DFT (PBE) predicts that trigonal MgHgZn2O4 (magnesium mercury zinc oxide) (No. 156) (+4.5% shear strain between [0001] and [1-100]) has a min. optical phonon freq. at Γ (imag. as negative) of 28.64 cm⁻¹.